Calculated properties

Crystal & System & Theory & Remark & Initial-state oxygen 1s core-electron binding energy minus its mean value in the film without defects [eV] & Change in the atom's initial-state O 1s binding energy on introducing the defect [eV] \\
\hline
amorphous In-Zn oxide (In:Zn = 1:2) & O atom (bonded to 2 In and 1 Zn; 3.94 Å from the defect) at an O vacancy (charge +2; the missing O was bonded to 4 In; nearest metals In at 2.1 Å, In at 2.2 Å, In at 2.4 Å, In at 2.8 Å and Zn at 3.0 Å) & r²SCAN & not checked against measurements; a learned potential made the glass; includes a lasting rearrangement of the glass; without the cell's charged background, about 0.2 eV higher per unit of positive charge; with the core hole its sign may differ & -0.23 & 0.39 \\
amorphous InGaZnO4 of low density (4.75 g/cm³) & O atom (bonded to 1 In and 2 Zn; 2.62 Å from the defect) at interstitial H (charge -1; as a hydroxyl; nearest metals Ga at 2.5 Å, Zn at 2.5 Å, Ga at 2.9 Å, Zn at 2.9 Å and Zn at 3.2 Å) & r²SCAN & not checked against measurements; a learned potential made the glass; metals trap two of the electrons, and in HSE06 such forms are almost never as stable as charge +1; includes a lasting rearrangement of the glass; without the cell's charged background, about 0.2 eV higher per unit of positive charge; with the core hole its sign may differ & -0.82 & -0.07 \\
a-InGaZnO (In:Ga:Zn = 2:1:3) & O atom (bonded to 1 In, 1 Ga and 1 Zn; 3.96 Å from the defect) at interstitial H (charge -1; as a hydroxyl; nearest metals Zn at 2.5 Å, Zn at 2.6 Å, In at 2.7 Å, In at 2.9 Å and Zn at 2.9 Å) & r²SCAN & not checked against measurements; a learned potential made the glass; it may ionize in a larger cell; metals trap two of the electrons, and in HSE06 such forms are almost never as stable as charge +1; without the cell's charged background, about 0.2 eV higher per unit of positive charge; with the core hole its sign may differ & -0.56 & -0.33 \\
non-crystalline Ga$_2$O$_3$ & O atom (bonded to 3 Ga; 2.27 Å from the defect) at an O vacancy (charge +2; the missing O was bonded to 3 Ga; nearest metals Ga at 1.7 Å, Ga at 2.0 Å, Ga at 2.0 Å, Ga at 3.0 Å and Ga at 3.5 Å) & r²SCAN & not checked against measurements; a learned potential made the glass; includes a lasting rearrangement of the glass; without the cell's charged background, about 0.2 eV higher per unit of positive charge; with the core hole its sign may differ & 1.01 & 0.44 \\
a-InGaZnO (In:Ga:Zn = 1:3:2) & O atom (bonded to 3 Ga; 3.02 Å from the defect) at an O vacancy holding one H (charge -1; as H on metal; the missing O was bonded to 1 In, 1 Ga and 2 Zn; nearest metals Zn at 1.4 Å, Ga at 1.6 Å, Zn at 2.3 Å, In at 2.4 Å and Ga at 3.4 Å) & r²SCAN & not checked against measurements; a learned potential made the glass; it may ionize in a larger cell; metals trap two of the electrons, and in HSE06 such forms are almost never as stable as charge +1; without the cell's charged background, about 0.2 eV higher per unit of positive charge; with the core hole its sign may differ & 0.48 & -0.56 \\
a-InGaZnO (In:Ga:Zn = 10:1:1) & O atom (bonded to 3 In and 1 Ga; 3.37 Å from the defect) at an O vacancy holding one H (charge -1; as H on metal; the missing O was bonded to 3 In and 1 Zn; nearest metals In at 1.7 Å, In at 2.0 Å, In at 2.3 Å, In at 3.5 Å and In at 3.9 Å) & r²SCAN & not checked against measurements; a learned potential made the glass; it may ionize in a larger cell; metals trap two of the electrons, and in HSE06 such forms are almost never as stable as charge +1; without the cell's charged background, about 0.2 eV higher per unit of positive charge; with the core hole its sign may differ & 0.34 & 0.03 \\
amorphous InGaO_x (In/Ga = 1/2) & O atom (bonded to 1 In and 3 Ga; 2.47 Å from the defect) at an O vacancy (charge 0; the missing O was bonded to 1 In and 3 Ga; nearest metals In at 1.8 Å, Ga at 1.9 Å, Ga at 2.3 Å, Ga at 2.3 Å and Ga at 3.2 Å) & r²SCAN & not checked against measurements; a learned potential made the glass; with the core hole its sign may differ & 0.25 & 0.33 \\
a-InGaZnO (In:Ga:Zn = 1:1:4) & O atom (bonded to 1 In and 3 Zn; 3.14 Å from the defect) at interstitial H (charge -1; as H on metal; nearest metals In at 1.8 Å, In at 2.0 Å, Zn at 3.0 Å, Zn at 3.0 Å and Zn at 3.2 Å) & r²SCAN & not checked against measurements; a learned potential made the glass; usually not the lowest form at this charge; includes a lasting rearrangement of the glass; without the cell's charged background, about 0.2 eV higher per unit of positive charge; with the core hole its sign may differ & -0.35 & -0.28 \\
amorphous InZnO_x (In/Zn = 1/3) & O atom (bonded to 1 In and 3 Zn; 2.54 Å from the defect) at interstitial H (charge -1; as a hydroxyl; nearest metals Zn at 2.2 Å, Zn at 2.3 Å, Zn at 2.4 Å, Zn at 2.6 Å and In at 2.8 Å) & r²SCAN & not checked against measurements; a learned potential made the glass; it may ionize in a larger cell; metals trap two of the electrons, and in HSE06 such forms are almost never as stable as charge +1; without the cell's charged background, about 0.2 eV higher per unit of positive charge; with the core hole its sign may differ & -0.18 & -0.35 \\
a-InGaZnO (In:Ga:Zn = 5:1:6) & O atom (bonded to 1 In, 1 Ga and 2 Zn; 2.84 Å from the defect) at an O vacancy holding one H (charge -1; as H on metal; the missing O was bonded to 1 In, 1 Ga and 2 Zn; nearest metals Zn at 1.9 Å, Ga at 1.9 Å, In at 2.2 Å, Zn at 2.3 Å and Zn at 3.4 Å) & r²SCAN & not checked against measurements; a learned potential made the glass; it may ionize in a larger cell; metals trap two of the electrons, and in HSE06 such forms are almost never as stable as charge +1; without the cell's charged background, about 0.2 eV higher per unit of positive charge; with the core hole its sign may differ & 0.25 & 0.09 \\
a-InGaZnO (In:Ga:Zn = 4:1:1) & O atom (bonded to 2 In and 1 Ga; 3.51 Å from the defect) at an O vacancy (charge 0; the missing O was bonded to 2 In and 1 Ga; nearest metals In at 1.6 Å, In at 1.8 Å, Ga at 2.8 Å, In at 3.2 Å and In at 3.9 Å) & r²SCAN & not checked against measurements; a learned potential made the glass; includes a lasting rearrangement of the glass; with the core hole its sign may differ & -0.46 & -0.13 \\
amorphous In-Ga-Zn oxide (In:Ga:Zn = 3:1:2) & O atom (bonded to 2 Ga and 1 Zn; 3.36 Å from the defect) at interstitial H (charge +1; as a hydroxyl; nearest metals Zn at 2.5 Å, In at 2.5 Å, Zn at 2.7 Å, In at 2.8 Å and Ga at 3.5 Å) & r²SCAN & not checked against measurements; a learned potential made the glass; includes a lasting rearrangement of the glass; without the cell's charged background, about 0.2 eV higher per unit of positive charge; with the core hole its sign may differ & 0.55 & 0.51 \\